Calculated properties

formula  space group  theory  normalized volume derivative of the magnetic moment, (V/M)(dM/dV)  B [GPa]
LaFeCuAl5  Imm2  r²SCAN  1.42  91.0